Relaxed structures from a DFT study of Ni on Mg's site in MgZnO2 (Pmc21)

They can include metastable forms and reference structures, such as a clean host or a free molecule. Learned potentials proposed many of the starting structures, and made any amorphous part.

A periodic cell (Mg39NiO80Zn40, charge +1, atomic moments summing to 2.8 μB), relaxed in r2SCAN:
160
Lattice="13.0582 0 0 6.5291 5.614 -10.3053 6.5291 11.228 5.1527" pbc="T T T"
Mg 16.32 4.65 -7.72
Mg 6.53 4.667 -7.707
Mg 9.798 4.651 -7.719
Mg 13.059 4.654 -7.724
Zn 8.148 7.478 -7.681
Zn 11.427 7.49 -7.722
Zn 14.683 7.488 -7.721
Zn 17.96 7.479 -7.678
Mg 9.795 10.271 -7.719
Mg 13.057 10.274 -7.724
Mg 16.317 10.272 -7.718
Mg 19.586 10.278 -7.716
O 6.526 6.529 -7.106
O 9.784 6.532 -7.136
O 13.055 6.529 -7.127
O 16.327 6.53 -7.136
O 11.426 9.367 -7.135
O 14.687 9.367 -7.136
O 17.953 9.358 -7.148
O 21.217 9.357 -7.149
O 13.056 12.147 -7.119
O 16.317 12.145 -7.12
O 19.585 12.146 -7.122
O 22.853 12.143 -7.12
Zn 4.896 3.741 -5.152
Zn 8.161 3.741 -5.152
Zn 11.43 3.745 -5.153
Zn 14.686 3.744 -5.153
Mg 9.795 6.568 -5.151
Mg 13.056 6.57 -5.152
Mg 16.317 6.567 -5.151
Zn 14.729 14.969 -5.163
Zn 24.455 14.969 -5.163
Mg 6.527 6.566 -5.125
Zn 8.162 9.358 -5.144
Zn 11.424 9.358 -5.142
Zn 14.684 9.358 -5.142
Zn 17.946 9.359 -5.143
Mg 13.059 12.184 -5.148
Mg 16.32 12.187 -5.146
Mg 19.588 12.185 -5.149
Mg 22.856 12.187 -5.146
Zn 17.963 14.969 -5.143
Zn 21.213 14.969 -5.146
O 9.796 4.692 -4.554
O 16.319 4.691 -4.553
O 8.163 7.473 -4.566
O 11.424 7.472 -4.565
O 14.688 7.472 -4.565
O 17.949 7.473 -4.565
O 19.584 10.306 -4.56
O 11.436 13.11 -4.559
O 14.683 13.11 -4.559
O 17.954 13.09 -4.561
O 21.222 13.09 -4.561
O 13.061 16.002 -4.575
O 6.529 4.689 -4.55
O 13.058 4.695 -4.547
O 9.792 10.314 -4.546
O 13.055 10.315 -4.543
O 16.318 10.314 -4.546
O 16.322 15.929 -4.539
O 19.589 15.927 -4.542
O 22.857 15.926 -4.539
Zn 4.902 1.868 -2.571
Zn 8.16 1.868 -2.57
Zn 11.396 1.886 -2.586
Zn 14.717 1.885 -2.586
Mg 6.528 4.651 -2.575
Mg 9.791 4.66 -2.58
Mg 13.057 4.665 -2.58
Mg 16.324 4.659 -2.579
Zn 8.159 7.484 -2.572
Zn 11.421 7.485 -2.573
Zn 14.685 7.484 -2.573
Zn 17.946 7.484 -2.572
Mg 9.794 10.267 -2.57
Mg 13.058 10.267 -2.569
Mg 16.323 10.267 -2.57
Mg 19.588 10.263 -2.586
Zn 11.434 13.09 -2.561
Zn 14.694 13.09 -2.562
Zn 17.961 13.089 -2.573
Zn 21.226 13.089 -2.573
O 4.892 3.749 -1.985
O 8.165 3.75 -1.986
O 11.429 3.746 -1.978
O 14.685 3.746 -1.979
O 6.525 6.526 -1.98
O 9.79 6.525 -1.971
O 13.054 6.527 -1.968
O 16.317 6.524 -1.971
O 8.158 9.365 -1.983
O 11.426 9.363 -1.984
O 14.691 9.363 -1.983
O 17.958 9.365 -1.983
O 9.799 12.143 -1.969
O 13.063 12.141 -1.966
O 16.327 12.143 -1.969
O 19.592 12.136 -1.981
O 11.433 14.983 -1.998
O 14.685 14.983 -1.998
O 17.956 14.974 -1.985
O 21.219 14.973 -1.984
Mg 3.265 0.942 -0.001
Mg 9.794 0.939 0
Ni 13.058 0.948 0
Mg 6.53 0.958 0.009
Zn 4.902 3.745 0.002
Zn 8.16 3.746 0.001
Zn 11.435 3.766 0
Zn 14.682 3.767 -0.002
Mg 6.529 6.57 -0.006
Mg 9.797 6.566 0.003
Mg 13.058 6.576 0.004
Mg 16.32 6.565 0.003
Zn 8.166 9.355 0.005
Zn 11.432 9.354 0.006
Zn 14.693 9.354 0.006
Zn 17.96 9.355 0.005
Mg 9.796 12.178 0.003
Mg 13.061 12.178 0.007
Mg 16.326 12.177 0.002
Mg 19.59 12.174 -0.02
O 1.555 1.825 0.574
O 11.503 1.824 0.577
O 4.881 1.86 0.59
O 8.179 1.86 0.591
O 3.253 4.677 0.608
O 6.53 4.695 0.605
O 9.807 4.678 0.608
O 13.059 4.69 0.612
O 8.162 7.471 0.59
O 11.425 7.471 0.597
O 14.692 7.47 0.596
O 17.955 7.47 0.59
O 9.796 10.308 0.606
O 13.062 10.306 0.613
O 16.328 10.307 0.606
O 19.591 10.318 0.624
O 11.425 13.087 0.592
O 14.697 13.087 0.593
O 17.969 13.081 0.601
O 21.21 13.08 0.6
Zn 4.894 7.477 2.576
Zn 8.157 7.477 2.576
Zn 11.422 7.485 2.586
Zn 14.689 7.484 2.585
Mg 6.53 10.257 2.584
Mg 9.798 10.268 2.571
Mg 13.059 10.27 2.585
Mg 16.32 10.267 2.571
O 8.16 9.371 3.171
O 11.423 9.369 3.174
O 14.694 9.368 3.172
O 17.958 9.37 3.171
O 9.783 12.143 3.188
O 13.059 12.146 3.188
O 16.334 12.141 3.189
O 19.586 12.154 3.267

A periodic cell (Mg15NiO32Zn16, charge +1, net moment 3 μB), relaxed in HSE06 with forces of up to 0.14 eV/Å left:
64
Lattice="-6.5291 5.614 5.1527 -6.5291 5.614 -5.1527 -6.5291 -5.614 5.1527" pbc="T T T"
Mg -9.791 4.659 -2.574
Mg -6.527 4.669 -2.57
O -8.152 3.762 -1.997
O -4.902 3.763 -1.997
O -9.784 6.537 -1.983
Mg -9.788 0.942 -0.012
Mg -3.264 0.944 -0.01
Mg -6.527 0.969 0.005
Zn -8.154 3.749 -0.005
Zn -4.897 3.749 -0.005
Zn -11.441 3.77 -0.01
Mg -9.797 6.572 -0.001
Zn -11.386 9.356 -0.013
O -11.511 1.815 0.559
O -8.178 1.869 0.588
O -4.877 1.868 0.587
O -13.055 4.704 0.607
O -9.805 4.685 0.591
O -6.526 4.707 0.616
O -11.427 7.495 0.59
O -13.057 10.409 0.561
Mg -9.79 -0.956 2.58
Mg -6.526 -0.95 2.563
Zn -14.68 1.865 2.61
Zn -11.432 1.865 2.611
Zn -8.156 1.873 2.576
Zn -4.896 1.873 2.576
Mg -6.526 4.644 2.583
Mg -13.056 4.662 2.585
Mg -9.794 4.655 2.567
Zn -14.68 7.488 2.583
Zn -11.429 7.489 2.583
O -8.152 -1.862 3.17
O -4.899 -1.863 3.169
O -13.055 0.916 3.182
O -9.798 0.924 3.168
O -6.526 0.919 3.174
O -14.688 3.742 3.157
O -11.422 3.743 3.155
O -8.159 3.761 3.168
O -4.894 3.761 3.168
O -16.321 6.528 3.174
O -13.054 6.533 3.183
O -9.789 6.529 3.175
Ni -6.524 -4.661 5.145
Zn -8.141 -1.846 5.143
Zn -8.196 3.741 5.139
Mg -13.056 0.957 5.151
Mg -9.785 0.958 5.151
Mg -6.526 0.968 5.15
Zn -14.681 3.741 5.152
Zn -11.429 3.742 5.151
O -8.068 -3.802 5.712
O -9.775 -0.929 5.744
O -8.154 1.88 5.743
O -13.055 4.701 5.743
O -14.684 1.853 5.756
O -11.426 1.853 5.754
O -16.314 4.7 5.758
O -9.797 4.7 5.757
Mg -9.787 -0.96 7.72
Zn -14.718 1.888 7.725
Zn -11.392 1.888 7.724
O -13.055 0.925 8.432

A periodic cell (Mg15NiO32Zn16, net moment 2 μB), relaxed in HSE06:
64
Lattice="-6.5291 5.614 5.1527 -6.5291 5.614 -5.1527 -6.5291 -5.614 5.1527" pbc="T T T"
Mg -9.787 4.666 -2.576
Mg -6.529 4.65 -2.57
O -8.162 3.751 -1.982
O -4.893 3.752 -1.985
O -9.781 6.541 -1.978
Ni -13.044 0.917 0.03
Mg -9.801 0.96 -0.005
Mg -6.525 0.962 -0.002
Mg -3.245 0.956 -0.005
Zn -8.158 3.749 0.006
Zn -4.894 3.746 0.005
Zn -11.434 3.769 -0.013
Mg -9.781 6.571 -0.001
Zn -11.408 9.346 -0.009
O -11.429 1.897 0.578
O -8.163 1.863 0.584
O -4.884 1.861 0.583
O -13.056 4.712 0.603
O -9.79 4.7 0.598
O -6.525 4.699 0.614
O -11.415 7.47 0.587
O -13.065 10.234 0.609
Mg -9.795 -0.949 2.576
Mg -6.528 -0.943 2.57
Zn -14.677 1.874 2.571
Zn -11.43 1.878 2.572
Zn -8.163 1.869 2.571
Zn -4.888 1.87 2.571
Mg -13.056 4.669 2.576
Mg -9.794 4.665 2.571
Mg -6.528 4.665 2.594
Zn -14.691 7.485 2.576
Zn -11.419 7.485 2.576
O -8.158 -1.851 3.156
O -4.895 -1.848 3.154
O -13.053 0.915 3.175
O -9.799 0.926 3.174
O -6.525 0.929 3.175
O -14.686 3.755 3.164
O -11.426 3.757 3.165
O -8.165 3.751 3.157
O -4.89 3.752 3.159
O -16.323 6.535 3.177
O -13.055 6.541 3.177
O -9.787 6.536 3.177
Zn -8.144 -1.858 5.142
Zn -8.184 3.728 5.142
Mg -13.055 0.955 5.152
Mg -9.8 0.951 5.151
Mg -6.527 0.966 5.151
Zn -14.688 3.75 5.154
Zn -11.427 3.748 5.154
O -8.14 -3.735 5.731
O -14.682 1.868 5.747
O -11.427 1.865 5.746
O -8.169 1.853 5.74
O -9.788 -0.921 5.751
O -16.324 4.701 5.754
O -13.057 4.703 5.75
O -9.793 4.699 5.755
Mg -9.788 -0.951 7.725
Zn -14.682 1.876 7.742
Zn -11.426 1.878 7.74
O -13.053 0.929 8.353

A periodic cell (Mg15NiO32Zn16, charge +4), relaxed in HSE06:
64
Lattice="-6.5291 5.614 5.1527 -6.5291 5.614 -5.1527 -6.5291 -5.614 5.1527" pbc="T T T"
Mg -9.797 4.662 -2.57
Mg -6.527 4.703 -2.557
O -8.137 3.772 -2
O -4.917 3.772 -2
O -9.804 6.547 -1.976
Mg -9.71 0.898 -0.041
Mg -3.341 0.897 -0.04
Mg -6.527 0.963 0.011
Zn -11.43 3.774 -0.032
Zn -8.14 3.754 -0.007
Zn -4.915 3.753 -0.007
Mg -13.054 6.574 0.008
Mg -9.803 6.57 0.02
Zn -11.325 9.355 -0.039
Ni -13.054 1.071 0.068
O -11.444 1.721 0.498
O -13.059 10.588 0.499
O -8.159 1.89 0.596
O -4.892 1.89 0.597
O -13.057 4.657 0.605
O -9.807 4.66 0.574
O -6.526 4.721 0.647
O -11.439 7.525 0.593
Mg -9.785 -0.954 2.584
Mg -6.527 -0.96 2.558
Zn -14.708 1.852 2.627
Zn -11.4 1.852 2.623
Zn -8.149 1.888 2.57
Zn -4.901 1.887 2.571
Mg -13.057 4.649 2.594
Mg -9.806 4.642 2.551
Mg -6.527 4.661 2.631
Zn -14.655 7.51 2.572
Zn -11.451 7.51 2.573
O -14.69 3.708 3.147
O -11.423 3.708 3.145
O -16.276 6.522 3.146
O -9.83 6.522 3.147
O -8.152 -1.876 3.179
O -4.9 -1.875 3.177
O -9.776 0.933 3.174
O -6.526 0.928 3.172
O -13.054 0.952 3.159
O -8.162 3.766 3.17
O -4.894 3.764 3.174
O -13.054 6.535 3.18
Zn -8.155 -1.843 5.123
Mg -13.053 0.959 5.143
Zn -14.666 3.71 5.144
Zn -11.447 3.709 5.143
Zn -8.261 3.741 5.111
Mg -9.776 0.956 5.171
O -8.137 -3.896 5.656
O -9.776 -0.955 5.728
O -8.14 1.911 5.743
O -13.056 4.682 5.731
O -14.674 1.839 5.784
O -11.432 1.839 5.784
O -16.278 4.671 5.757
O -9.834 4.671 5.756
Mg -9.779 -0.972 7.706
Zn -14.785 1.906 7.732
Zn -11.32 1.907 7.732
O -13.049 0.982 8.62

A periodic cell (Mg15NiO32Zn16, charge +4, net moment 4 μB), relaxed in HSE06 with forces of up to 0.11 eV/Å left:
64
Lattice="-6.5291 5.614 5.1527 -6.5291 5.614 -5.1527 -6.5291 -5.614 5.1527" pbc="T T T"
Mg -6.526 4.669 -2.581
O -8.149 3.755 -1.987
O -4.902 3.755 -1.987
O -9.8 6.548 -1.994
Mg -9.786 0.942 -0.003
Mg -3.266 0.941 -0.003
Mg -6.526 0.963 0.008
Zn -11.446 3.736 -0.022
Zn -8.152 3.732 -0.025
Zn -4.901 3.732 -0.025
Mg -13.056 6.589 0.025
Mg -9.801 6.586 0.01
Zn -11.382 9.353 -0.012
O -13.055 10.418 0.549
O -11.506 1.819 0.565
O -8.171 1.882 0.591
O -4.881 1.882 0.591
O -13.055 4.686 0.606
O -9.803 4.672 0.588
O -6.526 4.702 0.625
O -11.432 7.505 0.6
Mg -9.788 -0.968 2.573
Mg -6.526 -0.971 2.551
Mg -3.264 -0.969 2.573
Zn -14.67 1.88 2.596
Zn -11.44 1.88 2.595
Zn -8.167 1.908 2.553
Zn -4.886 1.908 2.553
Mg -16.314 4.647 2.589
Mg -9.796 4.647 2.589
Mg -6.526 4.649 2.619
Mg -13.055 4.656 2.604
Zn -14.681 7.499 2.579
Zn -11.429 7.499 2.578
O -8.15 -1.872 3.177
O -4.901 -1.872 3.178
O -13.055 0.928 3.178
O -9.781 0.934 3.159
O -6.526 0.936 3.168
O -14.687 3.73 3.156
O -11.423 3.73 3.156
O -8.157 3.751 3.173
O -4.895 3.751 3.173
O -16.316 6.535 3.171
O -13.055 6.546 3.176
O -9.794 6.536 3.171
Zn -8.135 -1.879 5.131
Zn -14.682 3.73 5.145
Zn -11.428 3.73 5.145
Zn -8.199 3.739 5.141
Ni -6.526 -4.653 5.15
Mg -13.056 0.976 5.155
Mg -9.781 0.973 5.163
O -8.075 -3.795 5.717
O -9.778 -0.942 5.741
O -13.055 4.687 5.731
O -14.687 1.857 5.765
O -11.425 1.856 5.765
O -8.15 1.891 5.753
O -16.311 4.69 5.75
O -9.799 4.69 5.75
Zn -14.723 1.893 7.72
Zn -11.387 1.893 7.72
O -13.055 0.945 8.435

A periodic cell (Mg15NiO32Zn16, charge -2), relaxed in HSE06:
64
Lattice="-6.5291 5.614 5.1527 -6.5291 5.614 -5.1527 -6.5291 -5.614 5.1527" pbc="T T T"
Mg -9.761 4.684 -2.591
Mg -6.513 4.737 -2.489
O -8.152 3.751 -1.974
O -4.859 3.759 -1.981
O -9.775 6.545 -1.971
Mg -3.216 0.917 -0.006
Mg -9.807 0.969 0.005
Mg -6.506 0.959 -0.022
Zn -11.423 3.733 0.023
Zn -8.163 3.726 0.008
Zn -4.845 3.739 -0.001
Mg -9.77 6.573 -0.011
Zn -11.335 9.368 -0.031
O -8.134 1.838 0.573
O -4.869 1.844 0.563
O -6.506 4.574 0.607
O -9.758 4.722 0.604
O -13.029 4.784 0.582
O -11.392 7.479 0.568
O -11.3 1.95 0.655
O -12.92 10.139 0.696
Zn -4.849 1.866 2.54
Mg -13.046 4.678 2.544
Zn -14.674 7.509 2.541
Mg -9.778 -0.935 2.554
Mg -6.496 -0.938 2.558
Zn -14.579 1.795 2.578
Zn -11.48 1.842 2.567
Zn -8.163 1.872 2.554
Mg -6.515 4.64 2.601
Mg -16.284 4.671 2.551
Mg -9.784 4.66 2.568
Zn -11.414 7.508 2.552
O -8.138 -1.819 3.138
O -14.66 3.748 3.131
O -4.849 3.747 3.135
O -11.431 3.777 3.134
O -4.87 -1.822 3.182
O -9.768 0.919 3.169
O -6.503 0.943 3.15
O -8.161 3.739 3.16
O -16.279 6.537 3.181
O -9.811 6.536 3.166
O -13.047 6.55 3.158
O -12.994 0.94 3.455
Zn -8.109 -1.783 5.118
Mg -9.765 1.001 5.125
Mg -6.51 1.028 5.121
Zn -14.667 3.741 5.114
Zn -11.465 3.726 5.106
Zn -8.16 3.885 5.174
Mg -13.033 0.944 5.493
Ni -7.173 -5.052 5.647
O -8.269 -3.574 5.738
O -9.772 -0.864 5.741
O -14.744 1.916 5.745
O -11.334 1.91 5.746
O -8.141 1.921 5.714
O -16.269 4.713 5.741
O -13.064 4.713 5.742
O -9.905 4.671 5.763
O -13.025 0.932 7.751
Zn -14.688 1.88 7.784
Zn -11.378 1.906 7.764

A periodic cell (Mg15NiO32Zn16, charge -1, net moment 1 μB), relaxed in HSE06 with forces of up to 0.14 eV/Å left:
64
Lattice="-6.5291 5.614 5.1527 -6.5291 5.614 -5.1527 -6.5291 -5.614 5.1527" pbc="T T T"
Mg -9.77 4.668 -2.591
Mg -6.51 4.703 -2.487
O -8.158 3.753 -1.988
O -4.865 3.753 -1.983
O -9.77 6.534 -1.995
Mg -9.851 0.974 0.007
Mg -6.523 0.974 -0.012
Mg -3.206 0.979 -0.001
Zn -11.44 3.746 0.008
Zn -8.17 3.727 -0.006
Zn -4.861 3.732 -0.002
Mg -9.778 6.569 -0.027
Zn -11.38 9.345 -0.009
Ni -13.122 0.798 0.425
O -8.177 1.839 0.575
O -4.872 1.843 0.575
O -11.434 1.916 0.631
O -6.518 4.594 0.579
O -9.781 4.706 0.597
O -13.044 4.75 0.592
O -11.403 7.457 0.576
O -13.023 10.129 0.681
Mg -6.513 -0.95 2.563
Mg -9.785 -0.945 2.56
Zn -14.607 1.861 2.622
Zn -11.482 1.864 2.617
Zn -8.165 1.871 2.556
Zn -4.862 1.869 2.555
Mg -6.513 4.633 2.571
Mg -16.307 4.674 2.567
Mg -13.043 4.683 2.559
Mg -9.774 4.672 2.568
Zn -14.684 7.496 2.562
Zn -11.411 7.497 2.56
O -11.415 3.785 3.148
O -8.151 -1.823 3.163
O -4.876 -1.824 3.17
O -9.789 0.923 3.153
O -6.515 0.931 3.152
O -8.155 3.745 3.164
O -4.868 3.746 3.157
O -14.668 3.784 3.152
O -16.306 6.544 3.187
O -9.788 6.543 3.18
O -13.047 6.553 3.169
O -13.039 0.928 3.405
Mg -9.784 0.969 5.12
Mg -6.513 0.988 5.127
Zn -14.677 3.77 5.134
Zn -11.406 3.776 5.13
Zn -8.131 -1.837 5.152
Zn -8.155 3.74 5.152
Mg -13.044 0.968 5.455
O -9.787 -0.888 5.749
O -8.154 1.848 5.728
O -14.756 1.926 5.721
O -11.334 1.934 5.719
O -16.312 4.719 5.747
O -13.043 4.723 5.746
O -9.767 4.722 5.745
O -8.187 -3.655 5.785
Zn -14.693 1.901 7.741
Zn -11.394 1.904 7.737
O -13.041 0.927 7.756

A periodic cell (Mg15NiO32Zn16, charge +2, net moment 2 μB), relaxed in HSE06 with forces of up to 0.12 eV/Å left:
64
Lattice="-6.5291 5.614 5.1527 -6.5291 5.614 -5.1527 -6.5291 -5.614 5.1527" pbc="T T T"
Mg -9.791 4.654 -2.574
Mg -6.526 4.665 -2.578
O -8.149 3.758 -1.992
O -4.903 3.758 -1.992
O -9.786 6.54 -1.985
Mg -9.784 0.944 -0.009
Mg -3.268 0.943 -0.009
Mg -6.527 0.966 0.006
Zn -8.154 3.746 -0.008
Zn -4.899 3.746 -0.008
Zn -11.442 3.76 -0.011
Mg -13.055 6.586 0.003
Mg -9.794 6.577 0.005
Zn -11.387 9.355 -0.014
O -11.51 1.814 0.564
O -8.172 1.875 0.592
O -4.88 1.874 0.591
O -13.055 4.7 0.608
O -9.806 4.68 0.587
O -6.526 4.702 0.616
O -11.426 7.497 0.591
O -13.055 10.413 0.554
Mg -9.79 -0.96 2.579
Mg -6.526 -0.958 2.565
Zn -14.678 1.867 2.609
Zn -11.432 1.868 2.609
Zn -8.16 1.879 2.573
Zn -4.892 1.879 2.572
Mg -6.526 4.647 2.591
Mg -13.055 4.662 2.591
Mg -9.794 4.655 2.57
Zn -14.681 7.492 2.58
Zn -11.429 7.492 2.579
O -8.155 -1.865 3.175
O -4.898 -1.865 3.175
O -13.055 0.916 3.179
O -9.795 0.926 3.168
O -6.526 0.925 3.17
O -14.689 3.738 3.156
O -11.422 3.738 3.156
O -8.159 3.756 3.168
O -4.893 3.756 3.168
O -16.317 6.532 3.174
O -13.055 6.539 3.182
O -9.793 6.533 3.174
Ni -6.526 -4.654 5.139
Zn -8.139 -1.853 5.142
Zn -14.683 3.739 5.149
Zn -11.428 3.739 5.149
Zn -8.194 3.741 5.139
Mg -13.055 0.959 5.153
Mg -9.787 0.963 5.158
O -8.071 -3.799 5.716
O -9.776 -0.934 5.74
O -8.155 1.883 5.744
O -13.055 4.695 5.743
O -14.681 1.857 5.756
O -11.429 1.857 5.756
O -16.313 4.696 5.755
O -9.798 4.697 5.755
Mg -9.787 -0.959 7.722
Zn -14.719 1.89 7.722
Zn -11.391 1.89 7.722
O -13.055 0.931 8.427

A periodic cell (Mg15NiO32Zn16, charge +4, net moment 2 μB), relaxed in HSE06:
64
Lattice="-6.5291 5.614 5.1527 -6.5291 5.614 -5.1527 -6.5291 -5.614 5.1527" pbc="T T T"
Mg -6.525 4.655 -2.585
O -8.15 3.759 -1.983
O -4.9 3.759 -1.983
O -9.798 6.545 -1.979
Mg -9.783 0.951 -0.018
Mg -6.526 0.973 -0.01
Mg -3.269 0.95 -0.018
Zn -11.44 3.749 -0.024
Zn -8.155 3.727 -0.024
Zn -4.899 3.726 -0.025
Mg -13.056 6.593 0.042
Mg -9.794 6.589 0.027
Zn -11.389 9.351 -0.021
O -11.503 1.817 0.563
O -8.167 1.881 0.6
O -4.885 1.881 0.6
O -13.056 4.686 0.609
O -9.792 4.675 0.593
O -6.524 4.699 0.622
O -11.424 7.508 0.594
O -13.055 10.402 0.551
Mg -9.785 -0.971 2.577
Mg -6.526 -0.978 2.57
Mg -3.266 -0.971 2.578
Zn -14.676 1.876 2.587
Zn -11.435 1.877 2.587
Zn -8.165 1.904 2.561
Zn -4.886 1.904 2.561
Mg -16.312 4.662 2.596
Mg -13.056 4.659 2.604
Mg -9.799 4.661 2.595
Mg -6.526 4.661 2.625
Zn -14.682 7.495 2.578
Zn -11.427 7.494 2.578
O -8.154 -1.866 3.177
O -4.897 -1.866 3.178
O -13.055 0.919 3.172
O -9.784 0.931 3.173
O -6.526 0.93 3.18
O -14.688 3.723 3.153
O -11.423 3.723 3.153
O -8.159 3.749 3.163
O -4.894 3.749 3.163
O -16.313 6.54 3.167
O -13.055 6.543 3.169
O -9.796 6.54 3.167
Ni -6.526 -4.66 5.142
Zn -8.141 -1.867 5.128
Zn -14.688 3.721 5.135
Zn -11.423 3.721 5.135
Zn -8.192 3.737 5.131
Mg -13.055 0.977 5.153
Mg -9.788 0.976 5.179
O -8.078 -3.797 5.716
O -9.79 -0.94 5.745
O -8.159 1.894 5.747
O -16.3 4.691 5.747
O -13.055 4.687 5.736
O -9.811 4.691 5.747
O -14.677 1.866 5.759
O -11.434 1.866 5.759
Zn -14.718 1.889 7.729
Zn -11.391 1.89 7.729
O -13.055 0.939 8.429

A periodic cell (Mg15NiO32Zn16, charge +4), relaxed in DD-RSH-CAM:
64
Lattice="-6.5291 5.614 5.1527 -6.5291 5.614 -5.1527 -6.5291 -5.614 5.1527" pbc="T T T"
Mg -9.796 4.67 -2.569
Mg -6.527 4.705 -2.556
O -8.136 3.772 -2.002
O -4.913 3.773 -2.007
O -9.803 6.546 -1.971
Zn -11.328 9.36 -0.05
Mg -9.738 0.897 -0.037
Mg -6.529 0.945 0.008
Mg -3.318 0.897 -0.035
Zn -11.426 3.768 -0.029
Zn -8.145 3.751 -0.006
Zn -4.907 3.752 -0.005
Mg -13.06 6.565 0.015
Mg -9.797 6.563 0.022
Ni -13.056 1.043 0.074
O -11.463 1.72 0.497
O -13.054 10.577 0.494
O -8.165 1.877 0.586
O -4.895 1.877 0.582
O -13.057 4.666 0.605
O -9.806 4.666 0.587
O -6.529 4.716 0.646
O -11.444 7.52 0.58
Mg -6.52 -0.961 2.557
Mg -9.781 -0.94 2.579
Zn -14.705 1.859 2.623
Zn -11.409 1.861 2.626
Zn -8.164 1.888 2.565
Zn -4.888 1.886 2.562
Mg -13.05 4.65 2.592
Mg -9.806 4.654 2.56
Mg -6.523 4.658 2.634
Zn -14.667 7.506 2.568
Zn -11.445 7.505 2.569
O -14.686 3.721 3.146
O -11.419 3.722 3.15
O -8.153 -1.861 3.169
O -4.896 -1.864 3.174
O -13.055 0.942 3.163
O -9.777 0.933 3.184
O -6.524 0.933 3.166
O -8.159 3.764 3.164
O -4.884 3.764 3.155
O -16.281 6.523 3.156
O -13.054 6.538 3.172
O -9.829 6.527 3.156
Zn -8.15 -1.844 5.12
Mg -13.056 0.957 5.146
Zn -14.668 3.716 5.147
Zn -8.251 3.746 5.111
Mg -9.789 0.949 5.175
Zn -11.44 3.714 5.151
O -8.121 -3.893 5.648
O -9.778 -0.951 5.729
O -8.146 1.905 5.734
O -13.058 4.686 5.739
O -14.677 1.836 5.786
O -11.437 1.836 5.786
O -16.291 4.676 5.758
O -9.822 4.676 5.763
Mg -9.767 -0.959 7.703
Zn -14.791 1.915 7.738
Zn -11.322 1.913 7.738
O -13.055 0.95 8.647

A periodic cell (Mg15NiO32Zn16, charge +4, net moment 4 μB), relaxed in DD-RSH-CAM with forces of up to 0.11 eV/Å left:
64
Lattice="-6.5291 5.614 5.1527 -6.5291 5.614 -5.1527 -6.5291 -5.614 5.1527" pbc="T T T"
Mg -6.526 4.652 -2.557
O -8.161 3.754 -2.023
O -4.892 3.755 -2.022
O -9.806 6.55 -1.979
Zn -8.35 3.623 -0.125
Zn -4.697 3.622 -0.126
Mg -9.807 0.905 -0.013
Mg -6.526 0.924 -0.022
Mg -3.245 0.906 -0.013
Zn -11.452 3.766 0.01
Mg -9.805 6.549 -0.015
Zn -11.368 9.329 0.021
Ni -13.055 0.925 0.2
Mg -13.055 6.545 0.152
O -11.502 1.801 0.578
O -8.169 1.844 0.579
O -4.883 1.845 0.578
O -13.055 4.669 0.631
O -9.778 4.674 0.601
O -11.418 7.469 0.583
O -13.055 10.378 0.591
O -6.531 4.806 0.701
Mg -6.526 -1.063 2.524
Zn -8.338 1.999 2.494
Zn -4.716 1.998 2.495
Mg -9.796 -0.91 2.556
Mg -3.256 -0.911 2.555
Zn -14.686 1.883 2.628
Zn -11.424 1.883 2.628
Mg -13.055 4.644 2.597
Mg -16.301 4.685 2.572
Mg -9.81 4.685 2.571
Zn -14.661 7.462 2.566
Zn -11.451 7.462 2.566
Mg -6.526 4.584 2.708
O -13.055 0.91 3.149
O -14.699 3.749 3.144
O -11.411 3.75 3.144
O -8.177 -1.835 3.183
O -4.875 -1.834 3.183
O -9.775 0.936 3.174
O -8.172 3.775 3.178
O -4.88 3.776 3.178
O -16.332 6.54 3.186
O -13.055 6.523 3.167
O -9.779 6.54 3.187
O -6.523 0.84 3.251
Mg -9.777 0.936 5.138
Mg -13.055 1.09 5.091
Zn -14.695 3.781 5.115
Zn -11.415 3.78 5.115
Zn -8.128 -1.848 5.163
Zn -8.213 3.716 5.174
O -8.078 -3.813 5.73
O -14.699 1.864 5.723
O -11.411 1.864 5.723
O -8.164 1.855 5.736
O -13.055 4.682 5.745
O -9.802 -0.939 5.754
O -16.319 4.691 5.76
O -9.792 4.691 5.76
Zn -14.942 2.038 7.614
Zn -11.171 2.037 7.615
O -13.052 0.872 8.565

A periodic cell (Mg15NiO32Zn16, charge +2, net moment 4 μB), relaxed in DD-RSH-CAM with forces of up to 0.17 eV/Å left:
64
Lattice="-6.5291 5.614 5.1527 -6.5291 5.614 -5.1527 -6.5291 -5.614 5.1527" pbc="T T T"
Mg -6.526 4.697 -2.564
O -8.158 3.789 -2.001
O -4.894 3.789 -2.001
O -9.789 6.549 -1.976
Mg -9.789 0.933 -0.003
Mg -3.264 0.933 -0.003
Zn -11.428 3.759 -0.016
Zn -8.158 3.758 0.009
Zn -4.894 3.758 0.009
Mg -9.789 6.551 -0.012
Zn -11.394 9.379 -0.035
Mg -6.526 0.942 0.193
O -11.519 1.801 0.549
O -8.183 1.869 0.585
O -4.869 1.869 0.585
O -13.055 4.694 0.6
O -9.811 4.684 0.598
O -6.526 4.702 0.611
O -11.434 7.492 0.57
O -13.055 10.408 0.577
Mg -13.055 4.537 2.54
Zn -14.856 7.617 2.49
Zn -11.253 7.617 2.49
Mg -6.526 -0.972 2.59
Mg -9.769 -0.918 2.578
Mg -3.283 -0.918 2.578
Zn -14.691 1.855 2.61
Zn -11.419 1.855 2.61
Zn -8.17 1.89 2.586
Zn -4.882 1.89 2.586
Mg -9.797 4.659 2.564
Mg -6.526 4.655 2.57
O -6.526 0.92 3.141
O -8.164 -1.877 3.168
O -4.888 -1.877 3.168
O -13.055 0.935 3.18
O -9.792 0.935 3.176
O -14.694 3.739 3.16
O -11.416 3.739 3.16
O -8.157 3.776 3.159
O -4.895 3.776 3.159
O -16.292 6.533 3.179
O -9.818 6.533 3.179
O -13.056 6.468 3.263
Ni -6.526 -4.677 5.144
Zn -8.154 -1.855 5.136
Mg -13.055 0.945 5.146
Mg -9.792 0.937 5.141
Mg -6.526 0.949 5.119
Zn -8.188 3.765 5.118
Zn -14.685 3.73 5.165
Zn -11.425 3.73 5.165
O -8.062 -3.813 5.702
O -8.147 1.878 5.723
O -9.77 -0.93 5.75
O -14.689 1.836 5.758
O -11.421 1.837 5.758
O -16.318 4.691 5.761
O -13.055 4.667 5.779
O -9.793 4.691 5.761
Mg -9.785 -0.955 7.717
Zn -14.696 1.875 7.724
Zn -11.414 1.874 7.724
O -13.055 0.919 8.44
